{"formula": "tetragonal AgIn3As2S2", "sg": "No. 115", "xc": "r2SCAN+rVV10", "electrons per atom (filled shells, Ag 4d)": 9.8, "band centre from the valence band top (filled shells, Ag 4d) [eV]": -3.06, "electrons per atom (filled shells, In 5s)": 1.0, "band centre from the valence band top (filled shells, In 5s) [eV]": -6.21, "electrons per atom (filled shells, In 5p)": 1.6, "electrons per atom (filled shells, As 4s)": 1.5}